DFT results

When the (1 1 0) In$_2$GeSTe$_2$ surface (I4mm) (11.8 Å thick layer) is calculated with hybrid DFT (HSE06) (remark: doubtful: it includes the strain energy of another functional's geometry), the specific surface energy is 0.05 J/m^2. When Ra4TeSH4 (Cmmm) is calculated with MS2, the electron band mass is 0.40 m0. We ran MACE-MPA-0 (machine-learned potential) on $\mathrm{V_{Ga}}^{0}$ in ordered AgGaS$_{0.5}$Te$_{1.5}$ (C2) (32-atom supercell, elemental reference states) and found that its formation energy is 2.11 eV. When the (11$\bar{2}$0) CoAuSn$_4$ surface (R$\bar{3}$m) (13.4 Å thick layer) is calculated with DFT-PBEsol, the specific surface energy is 0.72 J/m^2. When ordered NbNiGe$_{0.5}$Si$_{0.5}$ (Pmc2$_1$) is calculated with DFT-PBEsol, the electronic density of states near the Fermi level (within about 0.4 eV) is 0.619 states/eV per atom. We ran BEEF-vdW on Li2AgMnCl6 (P1) and found that its highest spin moment of any atom is 3.803 Bohr magnetons. When $\mathrm{Fe_{Ni}}$ (13-fold site) in Ni$_8$N (Fm$\bar{3}$m) (sublattice concentration 1/32) is calculated with PET-OMat-S (machine-learned potential), the substitution energy E$_{sub}$ is -0.31 eV. We ran WC on the (1 1 0) B2 VRu surface (Pm$\bar{3}$m) (12.6 Å thick layer) (remark: doubtful: it includes the strain energy of another functional's geometry) and found that its specific surface energy is 2.57 J/m^2.